First-principles data

* ZnRhHfSc in P4mm, Al<sub>Zn</sub>, 1 in 8: HSE06 (remark: doubtful: the cells may differ in a second way, such as a distortion that only some of them made, so their differences needn't come from the stated change) density of states within about 0.4 eV of the Fermi level 0.432 states/eV per atom
* Y6Zn5Sn in Immm, Sc substituting for Y (next to 1 Sn, 6 Y and 7 Zn), 16.7% Sc: PBEsol density of states within about 0.4 eV of the Fermi level 0.755 states/eV per atom
* AlAg<sub>7</sub> in P4/mmm, V<sub>Al</sub><sup>0</sup>, 32-atom cell: HSE06 density of states within about 0.4 eV of the Fermi level 0.253 states/eV per atom
* Ru<sub>5</sub>Mo<sub>2</sub>W in Fmm2: rev-vdW-DF2 density of states within about 0.4 eV of the Fermi level 0.849 states/eV per atom
* Ni3InC in R-3m, Cl substituting for C, 1 in 7: MS1 density of states within about 0.4 eV of the Fermi level 0.421 states/eV per atom
* Ni2In3 in P-3m1, Cu substituting for In (11-fold site), 1 in 18: HISS (remark: doubtful: the average over energy may be far from the value at the Fermi level itself, and can even change the other way) density of states within about 0.4 eV of the Fermi level 0.257 states/eV per atom
* Ru<sub>7</sub>MnSi<sub>4</sub> in Cc, far pair: r²SCAN density of states within about 0.4 eV of the Fermi level 0.657 states/eV per atom, spin polarisation near the Fermi level -1.14 %, net spin moment of the cell 6.399 μB, largest spin moment on one atom 3.264 μB
* GaPd<sub>8</sub>Ge<sub>2</sub> in Immm, Cd<sub>Pd</sub> (next to 2 Ga, 2 Ge and 7 Pd), 4.17% Cd: HSE06 density of states within about 0.4 eV of the Fermi level 0.238 states/eV per atom